monoclinic Mg(ClO4)2·2H2O (C2/m) / r²SCAN+rVV10 / average Bader charge of Mg 1.79 e / average Bader charge of H 0.64 e / average Bader charge of Cl 3.41 e / average Bader charge of O -1.12 e
monoclinic Ba6RhN (barium rhodium nitride) (C2/m) / r²SCAN+rVV10 / average Bader charge of Ba 0.62 e / average Bader charge of Rh -1.88 e / average Bader charge of N -1.84 e
FeCo3 (Immm) / r2SCAN / volume 11.2 Å³/atom
trigonal Y2MgZn6 intermetallic (P-3m1) / r2SCAN / real part of the dielectric function at 633 nm -10 / ε2 at 633 nm 10
triclinic C19H24N4O3 (P1) / r²SCAN+rVV10 shifted to the HSE06 gap / photon energy hν at the 1 per micron onset of direct absorption 4.30 eV / theoretical absorption edge offset above Eg 0.34 eV / photon energy hν at the 10 per micron onset of direct absorption 4.33 eV / direct optical absorption coefficient α at λ = 589 nm 0.00 per μm / ideal solar cell efficiency for a 0.5 μm thick absorber with direct absorption only 0.0 %
rhombohedral Na3Dy3PaS8 (sodium dysprosium protactinium sulfide) (R-3m) / r2SCAN / enthalpy of formation -2.08 eV atom⁻¹
tetragonal LiZnNiF6 (lithium zinc nickel fluoride) (P42nm) / r²SCAN+U / effective density of states for holes at T = 300 K 7.7e+20 per cm³ / ΔE to next VB (same spin) 0.00 eV / absolute energy difference between the majority- and minority-spin VBMs 0.50 eV
tetragonal Fe4Al2C (iron aluminum carbide) (I41/amd) / r2SCAN / stiffness coefficient c11 319 GPa / stiffness coefficient c12 57.4 GPa / stiffness coefficient c13 114 GPa / stiffness coefficient c33 202 GPa / stiffness coefficient c44 97.7 GPa / stiffness coefficient c66 69.3 GPa
rhombohedral Zr3Fe8In intermetallic (R3m) / r2SCAN / bulk modulus B0 132 GPa
orthorhombic K2Cu2(SO4)3 (P212121) / r²SCAN shifted to the HSE06 gap / photon energy hν at the 1 per micron onset of direct absorption 3.81 eV / theoretical absorption edge offset above Eg 0.22 eV / photon energy hν at the 10 per micron onset of direct absorption 4.68 eV / direct optical absorption coefficient α at λ = 589 nm 0.00 per μm / ideal solar cell efficiency for a 0.5 μm thick absorber with direct absorption only 0.2 %
triclinic C15H14Br2O4 (P-1) / r²SCAN+rVV10 / effective electron mass in the b direction 6.0 mₑ
monoclinic Ba4PdCu intermetallic (P2/m) / r²SCAN+rVV10 / stiffness coefficient c46 -2.1 GPa
Nb2Ni2Rh (P4/mbm) / r2SCAN / imaginary part of the interband dielectric function at 0.5 eV 48 / imaginary part of the interband dielectric function at 0.75 eV 47 / imaginary part of the interband dielectric function at 1 eV 43 / imaginary part of the interband dielectric function at 1.25 eV 33 / imaginary part of the interband dielectric function at 1.5 eV 29 / imaginary part of the interband dielectric function at 2 eV 24
PuSn2 (I41/amd) / r2SCAN / shortest Pu–Sn bond length 3.18 Å / minimum Sn–Sn interatomic distance 3.22 Å
orthorhombic Ba2MnS3 (barium manganese sulfide) (Pnma) / r²SCAN+rVV10 / ΔE to next VB (same spin) 0.00 eV
HfTi4Os (C2/m) / r2SCAN / imaginary part of the interband dielectric function at 0.5 eV 70 / imaginary part of the interband dielectric function at 0.75 eV 48 / imaginary part of the interband dielectric function at 1 eV 33 / imaginary part of the interband dielectric function at 1.25 eV 27 / imaginary part of the interband dielectric function at 1.5 eV 25 / imaginary part of the interband dielectric function at 2 eV 24